Calculated properties

Ni4Zr3Si4 (Immm), titanium-for-zirconium substitution (Ti_Zr) (12-fold site), 1/9 substitution by PET-OMAD-S (machine-learned potential) -> ΔE_sub 0.4 eV
TaLi3O4 (Pmn2_1) by GGA-PBEsol -> Hill-averaged shear modulus G_H 18.24 GPa, Young's modulus E in the Hill approximation 48.06 GPa, VRH Poisson's ratio 0.318, polycrystalline longitudinal sound velocity 3.711 km/s, polycrystalline transverse sound velocity 1.918 km/s, θ_D^el 286.4 K
post-perovskite IrCaO3, indium-for-iridium substitution (In_Ir), 1/6 substitution by GGA-PBEsol -> near-Fermi-level density of states (DOS, window half-width ≈ 0.4 eV) 0.513 states/eV per atom
FeCsS2O8 (P-3), neutral vacant sulfur site (Va_S), supercell size: 36 atoms, reference: pure elements by optPBE-vdW (remark: not the ground state; doubtful: it includes the strain energy of another functional's geometry) -> defect formation energy 7.8 eV
ScAlN2 (Pmc21), Fe substituting for Al, 1 in 8 by GGA-PBEsol -> length of lattice vector a 3.427 Å, b-axis length 6.118 Å, lattice constant c 4.446 Å, mean distance between the dopant and its 4 nearest neighbours 2.001 Å, ΔV_atom/V_atom 0.294 %
AlCu2BSe4 (I-4), (100)-oriented surface, 10.8 Å thick film by HISS+SOC -> theoretical direct band gap 1.667 eV
FeCr3Ta2 (R-3m) by SevenNet-0 (machine-learned potential) -> E_form -0.2 eV per atom
AlZn4Pt2Si, (11-20)-oriented film, around 10 Å in thickness, indices relative to the ordered structure's axes, outermost Pt exchanged for Ni by GGA-PBEsol -> vacuum work function 4.7 eV
Hg4Cd3STe6 (P1), zinc-for-mercury substitution (Zn_Hg) (site 2 of 4), 1/8 substitution by r²SCAN -> ΔE_sub -0.7 eV
Cd4MgS3Se2 (Cm), bismuth-for-cadmium substitution (Bi_Cd) (next to 4 Se), 1/12 substitution by r²SCAN -> ΔE_sub 2.3 eV
Ir9Ta2Zr (P4/mmm), neutral interstitial hydrogen (H_i), supercell size: 24 atoms, reference: pure elements by OFR2 (remark: doubtful: it includes the strain energy of another functional's geometry) -> defect formation energy 0.3 eV
YLaSeS (R3m), (11-20)-oriented surface, 4.0 Å thick film by r²SCAN -> near-Fermi-level density of states (DOS, window half-width ≈ 0.2 eV) 0.906 states/eV per atom